Relaxed structures from a DFT study of interstitial H near the interface of Si3N4 on the polar faces of GaN

They can include metastable forms and reference structures, such as a clean host or a free molecule. Learned potentials proposed many of the starting structures, and made any amorphous part.

A periodic cell (Ga150H43N292Si100, net moment 1 μB), relaxed in HSE06:
585
Lattice="11.0371 11.4701 0 -11.9201 11.4701 0 -0.2932 -0.2245 23.9293" pbc="T T T"
H 7.242 10.289 0.021
H -4.297 10.351 0.028
Ga -3.379 13.911 0.232
N -1.71 12.637 0.332
N 9.721 12.698 0.444
N 0.03 6.626 0.538
N -0.409 18.094 0.532
N -2.737 15.886 0.598
N -2.295 4.404 0.682
N 0.762 3.565 0.836
N 2.163 8.856 0.839
N -0.944 9.629 0.795
N -7.174 11.081 0.787
N 4.304 11.087 0.772
N 6.553 13.433 0.818
N 3.402 14.184 0.832
N 0.33 15.034 0.818
N -5.787 16.447 0.763
N 5.691 16.449 0.759
N 1.72 20.321 0.842
N -1.385 21.1 0.792
N 3.056 5.774 0.893
N -3.175 7.356 0.928
N -6.214 8.077 0.905
N 5.262 8.078 0.901
N -10.234 11.899 0.867
N 1.247 11.902 0.867
N -8.081 14.186 0.851
N 2.616 17.242 0.895
N -3.617 18.815 0.928
N -4.071 10.414 1.01
N 7.416 10.396 1.008
N -4.933 13.442 1.066
Ga -2.249 10.987 1.292
Ga 9.228 10.966 1.317
Ga -0.063 13.148 1.317
Ga 8.297 13.967 1.251
Ga -1.785 19.297 1.345
Ga 0.401 1.678 1.362
Ga -0.53 4.873 1.414
Ga 4.753 6.264 1.422
Ga 1.778 7.029 1.369
Ga -1.346 7.837 1.351
Ga 0.835 10.184 1.393
Ga 6.088 11.736 1.446
Ga 2.934 12.374 1.45
Ga 5.249 14.642 1.407
Ga -0.996 16.304 1.391
Ga -4.057 17.001 1.444
Ga 4.313 17.728 1.419
Ga 1.332 18.489 1.369
Ga 0.394 21.647 1.396
Ga 2.574 4.082 1.474
Ga -3.634 5.561 1.455
Ga -7.57 9.328 1.5
Ga 3.913 9.34 1.493
Ga -5.408 11.71 1.518
Ga -8.546 12.368 1.464
Ga -6.258 14.677 1.472
Ga 2.139 15.546 1.467
Ga -4.477 8.617 1.559
Ga 7.001 8.606 1.56
H -3.307 13.923 2.549
N 0.346 1.74 3.341
N -0.52 4.832 3.336
N -1.38 7.843 3.315
N -2.275 10.941 3.292
N 9.213 10.934 3.299
N -0.118 13.208 3.321
N 8.351 13.973 3.271
N -0.98 16.286 3.326
N -1.823 19.308 3.312
N 2.552 4.001 3.416
N -3.61 5.547 3.377
N 4.81 6.315 3.393
N 1.684 7.089 3.356
N -7.584 9.352 3.42
N 3.902 9.364 3.413
N 0.804 10.121 3.367
N 6.085 11.662 3.401
N -8.456 12.414 3.419
N 3.027 12.417 3.404
N -6.303 14.738 3.422
N 5.205 14.729 3.369
N 2.114 15.462 3.41
N -4.054 17.009 3.375
N 4.368 17.783 3.391
N 1.237 18.549 3.356
N 0.363 21.586 3.37
N -4.482 8.612 3.466
N 6.996 8.608 3.464
N -5.417 11.646 3.457
N -3.185 13.962 3.556
Ga 0.786 3.508 4.002
Ga -2.275 4.266 3.981
Ga 3.015 5.806 3.985
Ga -0.06 6.599 4.018
Ga -3.135 7.331 4.017
Ga 2.114 8.862 4.023
Ga -0.959 9.643 3.973
Ga -4.03 10.419 4.028
Ga 7.449 10.424 4.007
Ga -10.252 11.916 3.99
Ga 1.229 11.925 3.971
Ga -1.816 12.668 4.045
Ga 9.641 12.703 3.993
Ga 6.564 13.463 3.953
Ga 3.452 14.201 4.028
Ga 0.344 14.97 3.992
Ga -2.718 15.777 4.042
Ga -5.827 16.505 4.043
Ga 5.656 16.496 4.021
Ga 2.575 17.268 3.978
Ga -0.506 18.057 4.01
Ga -3.578 18.801 4.014
Ga 1.665 20.319 4.027
Ga -1.4 21.109 3.977
Ga -6.256 8.078 4.062
Ga 5.221 8.084 4.06
Ga -7.167 11.137 4.085
Ga 4.336 11.157 4.056
Ga -5.003 13.442 4.057
Ga -8.055 14.203 4.056
N -2.271 4.271 5.933
N -0.961 9.645 5.937
N 6.559 13.453 5.928
N 2.572 17.269 5.946
N -1.402 21.11 5.938
N -1.394 1.218 5.957
N 0.797 3.507 5.958
N 3.014 5.802 5.952
N -0.074 6.579 5.965
N -3.143 7.34 5.96
N -6.26 8.091 5.997
N 5.219 8.093 5.994
N 2.123 8.873 5.972
N -4.033 10.41 5.979
N 7.446 10.41 5.959
N -7.155 11.149 6.024
N 4.336 11.156 5.999
N -10.244 11.922 5.965
N 1.236 11.927 5.954
N -1.833 12.682 5.994
N -4.949 13.446 6.003
N -8.038 14.208 6.002
N 3.454 14.209 5.978
N 0.355 14.975 5.953
N -2.715 15.749 5.977
N -5.813 16.5 5.983
N 5.668 16.498 5.963
N -0.518 18.042 5.961
N -3.587 18.808 5.959
N 1.677 20.337 5.975
Ga 0.369 1.727 6.626
Ga -2.724 2.489 6.584
Ga 2.56 4.024 6.611
Ga -0.509 4.786 6.594
Ga -3.601 5.549 6.565
Ga 4.773 6.3 6.608
Ga 1.704 7.083 6.595
Ga -1.383 7.874 6.602
Ga -4.482 8.617 6.586
Ga 6.997 8.622 6.579
Ga -7.598 9.358 6.624
Ga 3.887 9.369 6.613
Ga -10.681 10.144 6.622
Ga 0.8 10.151 6.616
Ga -2.271 10.899 6.634
Ga 9.208 10.906 6.61
Ga -5.38 11.659 6.634
Ga 6.111 11.676 6.597
Ga -8.491 12.429 6.64
Ga 2.996 12.431 6.618
Ga -0.064 13.198 6.637
Ga -3.173 13.956 6.609
Ga -6.273 14.717 6.628
Ga 5.225 14.709 6.59
Ga 2.126 15.488 6.596
Ga -0.943 16.254 6.608
Ga -4.049 17.026 6.59
Ga 4.334 17.763 6.599
Ga 1.26 18.546 6.593
Ga -1.826 19.34 6.601
N -2.726 2.494 8.537
N -0.494 4.788 8.545
N -3.604 5.561 8.502
N -6.697 6.284 8.546
N 1.711 7.085 8.537
N -4.488 8.622 8.529
N 6.991 8.624 8.523
N 5.22 14.703 8.541
N -4.05 17.034 8.522
N 1.268 18.552 8.535
N 0.382 1.725 8.599
N 2.568 4.018 8.568
N 4.78 6.287 8.555
N -1.375 7.901 8.552
N -7.594 9.349 8.561
N 3.887 9.354 8.552
N -10.67 10.143 8.593
N 0.809 10.146 8.589
N -2.272 10.903 8.589
N 9.208 10.905 8.571
N -5.382 11.655 8.588
N 6.101 11.662 8.56
N -8.483 12.432 8.592
N 2.998 12.432 8.574
N -0.057 13.195 8.606
N -3.17 13.963 8.558
N -6.267 14.708 8.572
N 2.129 15.485 8.556
N -0.933 16.256 8.556
N -1.818 19.369 8.552
Ga -2.28 4.297 9.129
Ga -0.06 6.598 9.14
Ga -3.149 7.349 9.124
Ga -6.25 8.075 9.145
Ga 5.228 8.081 9.145
Ga -2.721 15.768 9.14
Ga -0.501 18.068 9.144
Ga -3.592 18.824 9.13
Ga -1.399 1.225 9.194
Ga 0.825 3.511 9.245
Ga -5.356 5.012 9.156
Ga 3.006 5.799 9.206
Ga -9.354 8.852 9.223
Ga 2.128 8.857 9.22
Ga -4.042 10.389 9.205
Ga 7.437 10.395 9.189
Ga -7.171 11.133 9.193
Ga 4.314 11.138 9.176
Ga -1.839 12.694 9.204
Ga -4.937 13.445 9.202
Ga 6.546 13.446 9.186
Ga -8.036 14.217 9.232
Ga 3.45 14.216 9.212
Ga 0.39 14.981 9.248
Ga -5.802 16.488 9.175
Ga 2.566 17.265 9.198
Ga -0.936 9.674 9.29
Ga -10.224 11.907 9.288
Ga 1.261 11.908 9.284
Ga -1.382 21.145 9.284
N -3.136 7.372 11.038
N -3.579 18.844 11.043
N -1.419 1.24 11.134
N -2.282 4.336 11.052
N -5.339 4.978 11.107
N -0.062 6.631 11.059
N -6.234 8.041 11.081
N 5.244 8.042 11.081
N -7.204 11.085 11.127
N 4.278 11.087 11.113
N -1.859 12.71 11.143
N -2.724 15.808 11.062
N -5.782 16.451 11.123
N 2.562 17.269 11.143
N -0.504 18.102 11.062
N 0.826 3.526 11.241
N 3.003 5.8 11.151
N -9.337 8.828 11.179
N 2.144 8.829 11.177
N -4.052 10.389 11.172
N 7.426 10.391 11.159
N -4.931 13.428 11.168
N 6.549 13.428 11.153
N -8.03 14.222 11.184
N 3.452 14.223 11.168
N 0.386 14.996 11.242
N -0.926 9.737 11.322
N -10.209 11.892 11.266
N 1.274 11.892 11.262
N -1.371 21.208 11.317
Ga -2.708 2.561 11.697
Ga -0.521 4.864 11.653
Ga -3.609 5.617 11.716
Ga -6.683 6.245 11.705
Ga 4.794 6.248 11.715
Ga -1.39 7.891 11.734
Ga -4.482 8.579 11.708
Ga 6.996 8.584 11.708
Ga 3.929 9.277 11.749
Ga -5.448 11.623 11.726
Ga 6.033 11.625 11.716
Ga -3.149 14.031 11.704
Ga -0.961 16.334 11.656
Ga -4.05 17.09 11.724
Ga -1.832 19.364 11.734
Ga 0.348 1.709 11.848
Ga 1.672 7.05 11.817
Ga -7.552 9.273 11.751
Ga -0.089 13.179 11.85
Ga -6.258 14.683 11.784
Ga 5.222 14.682 11.771
Ga 1.232 18.518 11.817
Ga 2.602 4.05 11.93
Ga -2.352 10.997 11.871
Ga 9.125 10.998 11.863
Ga -8.438 12.426 11.872
Ga 3.047 12.428 11.86
Ga 2.164 15.519 11.921
Ga -10.554 10.1 12.006
Ga 0.929 10.1 12.007
H 0.205 1.519 13.392
H 3.301 12.58 13.442
H -0.227 12.989 13.393
N -2.531 2.948 13.548
H -8.188 12.576 13.454
N -0.68 5.192 13.586
N -3.393 5.766 13.63
N -6.459 6.09 13.598
N 5.017 6.09 13.609
N -1.483 7.806 13.63
N -4.494 8.268 13.595
N 6.983 8.271 13.596
N -5.808 11.484 13.561
N 5.669 11.481 13.55
N -2.973 14.421 13.554
N -1.121 16.666 13.589
N -3.833 17.24 13.638
N -1.925 19.282 13.63
N 1.399 7.125 13.74
N -7.42 8.67 13.741
N 4.06 8.669 13.742
N 0.958 18.6 13.739
N 2.954 4.273 13.806
N 2.514 15.744 13.796
N -2.889 11.469 13.941
N 8.588 11.467 13.937
N -6.34 14.595 13.881
N 5.139 14.594 13.867
H -0.013 4.529 14.007
N -9.909 9.813 13.955
N 1.574 9.807 13.953
H -0.453 16.004 14.01
Si -2.321 4.567 14.078
Si -3.078 7.405 14.15
H -7.211 9.603 14.125
H 4.265 9.603 14.126
H 6.11 14.847 14.083
H -5.37 14.85 14.094
Si -2.761 16.04 14.083
Si -5.982 7.598 14.191
Si 5.497 7.6 14.197
Si -3.519 18.881 14.152
Si -0.218 6.828 14.263
Si -0.66 18.304 14.262
Si -7.364 16.11 14.367
Si 4.117 16.109 14.355
H 0.461 2.658 14.464
Si 2.385 8.33 14.48
H -2.149 10.975 14.489
H 9.327 10.973 14.485
H 0.023 14.127 14.46
Si 1.942 19.806 14.48
Si -4.511 11.181 14.627
Si 6.964 11.18 14.621
Si -6.301 12.808 14.596
Si 5.172 12.806 14.585
Si -3.071 13.186 14.716
Si 8.405 13.184 14.712
N 0.562 3.398 15.16
Si -10.57 10.603 15.248
Si 0.911 10.595 15.246
N 0.125 14.869 15.155
Si 2.184 3.908 15.278
N -4.648 12.844 15.296
N 6.826 12.843 15.285
Si 1.745 15.381 15.269
N -10.382 12.279 15.507
N 1.096 12.271 15.498
N -2.267 4.322 15.744
N -0.792 10.645 15.662
N -2.704 15.792 15.748
N -1.234 22.126 15.669
N 2.937 14.213 15.843
N -1.367 1.838 15.903
N -5.783 7.645 15.899
N 5.698 7.645 15.907
N -3.007 7.846 15.855
N -4.881 10.171 15.928
N 6.592 10.173 15.924
N -7.249 11.94 15.911
N 4.225 11.937 15.901
N -1.803 13.307 15.903
N -8.543 14.213 15.855
N -3.448 19.326 15.856
N -0.385 6.777 16.011
N -0.825 18.257 16.009
N -7.211 16.3 16.096
N 4.271 16.3 16.083
Si -0.858 3.46 16.172
N -8.669 8.044 16.168
N 2.81 8.036 16.17
Si -1.292 14.931 16.171
Si -0.085 0.811 16.275
Si -0.524 12.272 16.267
Si -8.886 12.65 16.284
Si 2.591 12.65 16.274
H -2.428 5.109 16.355
N 1.956 5.251 16.408
Si -4.437 8.581 16.432
Si 7.041 8.588 16.436
H -2.86 16.58 16.361
N 1.518 16.726 16.398
Si -1.666 7.575 16.893
Si -7.096 7.929 16.896
Si 4.382 7.927 16.9
N -10.179 10.034 16.887
N 1.297 10.025 16.885
Si -6.196 10.865 16.919
Si 5.278 10.866 16.916
Si -2.106 19.056 16.891
Si -7.378 14.81 16.99
Si 4.103 14.811 16.977
H -5.497 13.522 17.074
H 5.982 13.519 17.064
Si 0.061 17.225 17.149
Si 3.45 5.391 17.209
Si 0.498 5.748 17.155
Si 3.014 16.865 17.197
Si -0.356 10.194 17.283
Si -0.793 21.675 17.288
N -7.225 9.578 17.518
N 4.25 9.576 17.518
N -0.402 4.211 17.613
Si -8.958 9.169 17.59
Si 2.516 9.162 17.594
N -0.839 15.69 17.608
N -6.222 13.827 17.727
N 5.255 13.825 17.714
H -4.656 6.041 17.831
H -5.097 17.53 17.844
N -1.16 8.905 17.924
N -9.318 12.824 17.93
N 2.153 12.831 17.917
N -1.61 20.393 17.921
N -0.13 0.32 17.997
N -0.57 11.783 17.982
N -2.068 6.426 18.087
N 4.068 6.698 18.102
N -4.394 8.758 18.145
N 7.09 8.773 18.148
N -2.505 17.908 18.085
N 3.634 18.168 18.093
N 3.508 4.002 18.211
N -5.073 11.584 18.177
N 6.403 11.592 18.17
N 3.073 15.477 18.198
H -9.872 12.087 18.337
H 1.604 12.094 18.329
N 0.612 6.745 18.586
H -3.142 13.624 18.578
N 0.176 18.229 18.576
H 8.297 13.618 18.709
Si -3.539 5.985 18.789
Si -3.974 17.475 18.795
Si -4.105 10.351 18.873
Si 7.372 10.367 18.872
Si -9.227 14.194 18.946
Si 2.252 14.202 18.931
Si -1.406 3.891 19.049
Si -1.843 15.367 19.046
N -1.815 2.211 19.119
Si 5.457 12.751 19.15
N -2.266 13.683 19.087
Si -6.013 12.745 19.154
N -3.111 4.424 19.338
N 2.115 8.847 19.329
N -9.354 8.857 19.323
N -3.551 15.907 19.333
Si -1.1 0.688 19.414
Si -0.902 6.513 19.374
Si -1.546 12.159 19.388
Si -1.335 17.993 19.369
N -2.489 10.668 19.452
N 8.985 10.682 19.485
Si -1.364 9.297 19.622
Si -1.802 20.78 19.617
Si -4.974 8.111 19.706
Si 6.512 8.13 19.713
Si 4.283 6.278 19.82
Si 3.844 17.742 19.814
Si 1.61 7.267 19.934
N 4.544 11.395 19.949
Si 1.178 18.748 19.924
N 1.326 3.031 19.977
N -6.923 11.396 19.966
N 0.891 14.519 19.959
N -0.534 4.977 20.075
N -8.072 13.75 20.116
N 3.408 13.749 20.096
N -0.969 16.457 20.068
N -3.975 6.848 20.238
N -6.486 16.368 20.176
N 4.995 16.369 20.172
N -4.406 18.342 20.245
N 2.573 5.864 20.272
N -1.58 7.775 20.312
N -6.579 7.914 20.264
N 4.906 7.924 20.266
N -4.833 9.731 20.31
N 6.649 9.758 20.311
N 2.136 17.341 20.254
N -2.009 19.261 20.299
Si -4.358 4.046 20.435
N -5.494 13.944 20.376
N 5.974 13.947 20.361
Si -4.802 15.529 20.423
N -9.764 11.794 20.511
N 1.706 11.795 20.497
Si 1.139 4.66 20.613
N -0.023 9.894 20.575
Si -9.751 10.068 20.566
Si 1.722 10.069 20.567
Si 0.71 16.145 20.603
N -0.458 21.375 20.562
Si -6.69 9.723 20.8
Si 4.79 9.741 20.795
Si -8.13 12.193 20.811
Si 3.341 12.195 20.795
Si -7.005 14.827 20.764
Si 4.47 14.828 20.753
Si 0.697 13.086 21.032
N -0.475 0.938 21.137
Si 1.145 1.602 21.058
H -0.383 10.716 21.077
N -0.921 12.427 21.079
H -0.816 22.183 21.085
Si -2.782 7.354 21.463
N 0.698 7.361 21.545
H 0.151 8.219 21.495
Si -3.207 18.869 21.455
N 0.274 18.857 21.531
H -0.283 19.708 21.471
N -8.334 9.887 21.664
N 3.146 9.888 21.661
H -4.322 12.298 21.834
Si -4.215 10.041 21.914
Si 7.27 10.101 21.909
N -3.533 11.681 22.035
N 7.934 11.757 22.143
N -4.539 15.824 22.148
N -4.108 4.3 22.173
N 0.784 4.827 22.322
N -3.289 8.697 22.339
N 8.218 8.76 22.315
N 0.393 16.339 22.316
N -2.339 17.538 22.328
N -1.925 6.014 22.354
N -5.948 10.115 22.403
N 5.538 10.146 22.395
Si -2.136 12.762 22.426
N -1.695 14.564 22.449
N -7.38 15.092 22.422
N 4.086 15.097 22.408
Si -1.663 1.256 22.503
N 1.69 2.3 22.545
N -1.347 3.029 22.527
H 7.13 12.308 22.457
N -7.826 12.403 22.488
N 3.645 12.406 22.469
N 1.259 13.781 22.519
H -5.984 6.113 22.562
H 5.473 6.126 22.572
Si -0.163 6.229 22.64
Si -0.575 17.726 22.633
Si -2.503 4.39 22.837
Si -2.899 15.916 22.77
Si -6.127 16.203 22.936
Si 5.35 16.186 22.937
Si 0.388 3.35 23.043
Si -7.416 10.814 22.961
Si 4.059 10.825 22.951
Si 2.996 13.871 23.039
Si -0.017 14.853 23.019
Si -8.48 13.87 23.057
H 1.924 8.634 23.748
H -1.298 9.394 23.706
H -1.75 20.86 23.702
H -3.518 7.301 23.848
H -6.469 7.907 23.817
H 5.007 7.905 23.813
H -3.957 18.74 23.847
H 1.482 20.098 23.751
